Calculated properties

| Crystal | Space group | System | Functional | Remark | Result |
|---|---|---|---|---|---|
| Rb2BaSn2Se4 | C2/m | Sb substituting for Se (6-fold site), 1 in 12 | HSE06 | doubtful: it includes the strain energy of another functional's geometry | substitutional energy 2.01 eV |
| Hf6CN5(010) slab | Cmmm | t_film = 6.8 Å | r2SCAN | - | mean distance to the closest neighbouring atom 2.210 angstrom; slab thickness between the outermost nuclei 4.714 angstrom; shortest nearest-neighbor distance 2.126 angstrom |
| ordered Ga0.2Al0.8N(100) slab | I-4 | t_film = 7.0 Å | r2SCAN | - | electron affinity χ 5.09 eV |
| wurtzite CdSe | P63mc | Nb substituting for Cd, 25% Nb | PBEsol | doubtful: the moment doesn't fit the electron count, so bands are partly filled on this k-mesh | cell spin magnetic moment 2.378 Bohr magnetons; maximum atom-resolved spin moment 1.504 Bohr magnetons |
| Heusler MnFe2Si | - | Zn atom occupying a Mn lattice site (Zn_Mn), doped with 25% zinc | PBEsol+DMFT | - | largest persistent d-electron local moment in the paramagnet 2.458 Bohr magnetons; max. d-shell μ_inst 2.855 Bohr magnetons |
| Sn2S3Se | - | sheet | HISS | - | calculated widest gap in the density of states around EF 2.333 eV; calculated E_gap (HOMO-LUMO) 2.333 eV |
| SrIn5 | P6/mmm | - | PBEsol | - | volume 26.7 A^3/atom |
| WGe2 | I4/mmm | Bi substituting for W, 1 in 9 | r2SCAN | - | substitutional energy 4.72 eV |
| W2RuAl5 | P4/mmm | Hg atom occupying an Al lattice site (Hg_Al) (next to 8 Al and 4 W), site fraction 1/20 | r²SCAN+SOC | - | density of electronic states g(E) within roughly 0.4 eV on either side of the Fermi level 0.553 states/eV per atom |
| TiIr5 | Cmmm | neutral Ir-on-Ti antisite, 36-atom cell, Ir-rich | r2SCAN | doubtful | formation energy 0.28 eV |
| Pt3Pd7 | C2/m | (100) surface, 13.7 Å film | HSEsol | - | calculated band gap Eg 0.00 eV |
| Ta7Nb9 | Pm-3m | neutral Nb vacancy (next to 8 Nb), 32-atom cell | r2SCAN | - | density of electronic states g(E) within roughly 0.4 eV on either side of the Fermi level 1.178 states/eV per atom |
| LaZr8 | I4/mmm | (001) surface, 6.8 Å film | r²SCAN+SOC | - | electron work function 3.42 eV |
| K2HgSnSe4 | I-42m | neutral vacant Hg site (Va_Hg), vs. pure elements, 32 atoms/cell | LDA | doubtful: it includes the strain energy of another functional's geometry | formation energy 2.88 eV |
| Mo4Rh5Zn | P4/mmm | - | WC | - | calculated band gap Eg 0.00 eV |
| BaMg2N2O8 | P-3 | - | vdW-DF3-opt2 | - | hole effective mass mh* harmonically averaged over directions 7.888 m0 |
| ZnHfO3 | Pnma | - | r2SCAN | - | electron effective mass m* 0.37 m0 |
| wolframite-type scandium orthotantalate | P2/c | - | HSE06 | - | formation energy -3.35 eV/atom |
| AgIn5 | P4/mmm | - | PBEsol | - | volume 23.7 A^3/atom |
| ZnAlPS | - | slab model of the (11-20) surface, thickness ≈ 13 Å, indices referred to the ordered cell | HSE06 | - | E_vac − E_VBM 6.39 eV |
| MgWRh2(110) slab | P4/mmm | t_film = 8.1 Å | LDA | - | electron work function 4.80 eV |
| Ba3MnSb2O6 | P-3m1 | - | CHGNet 0.3.0 (machine-learned potential) | - | isotropic shear modulus μ (Hill approximation) 7.26 GPa; Young's modulus (Voigt–Reuss–Hill average) 20.63 GPa; C11 66.13 GPa; C12 41.90 GPa; C13 25.53 GPa; C33 71.92 GPa |
| WRh3 | P63/mmc | Ga atom occupying a W lattice site (Ga_W), doped with 25% gallium | r2SCAN | - | density of electronic states g(E) within roughly 0.4 eV on either side of the Fermi level 0.743 states/eV per atom |
| MoIrSi | Pnma | neutral Mo antisite on the Ir site (Mo_Ir), cell size N_atoms = 24 | revTPSS | - | density of electronic states g(E) within roughly 0.4 eV on either side of the Fermi level 0.656 states/eV per atom |
| Hf2GaN | P63/mmc | neutral vacant Hf site (Va_Hf), vs. pure elements, 32 atoms/cell | SevenNet-l3i5 (machine-learned potential) | - | formation energy 2.79 eV |
| AgOF(010) slab | C2/m | t_film = 9.6 Å | HSE06 | - | calculated band gap Eg 0.73 eV |
| RbK2SbBr6 | R3 | - | HISS | - | calculated widest gap in the density of states around EF 4.192 eV; calculated E_gap (HOMO-LUMO) 4.192 eV |
| Ti5TaAl2C4 | P-3m1 | neutral Al antisite on the Ti site (Al_Ti) (site 2 of 3), vs. pure elements, 48 atoms/cell | N12 | doubtful: it includes the strain energy of another functional's geometry | formation energy 2.00 eV |
| Rb2PbTe2 | Ibam | neutral Te vacancy, 30-atom cell | r²SCAN+rVV10 | - | calculated widest gap in the density of states around EF 0.938 eV; calculated E_gap (HOMO-LUMO) 0.938 eV |
| BaCaIrGa(11-20) slab | R3m | t_film = 4.3 Å | r2SCAN | - | calculated band gap Eg 0.00 eV |
| hexagonal WC | P-6m2 | Cr substituting for W, 1 in 18 | LDA | - | density of electronic states g(E) within roughly 0.4 eV on either side of the Fermi level 0.187 states/eV per atom |
| Ba5Bi2O2 | P4/mmm | As atom occupying a Bi lattice site (As_Bi) (12-fold site), site fraction 1/8 | r²SCAN+D3(BJ) | doubtful: it includes the strain energy of another functional's geometry | substitutional energy 0.20 eV |